{"formula": "CdB2O4", "sg": "Aea2, #41", "xc": "r2SCANh", "net spin moment [μB/atom]": 0.0}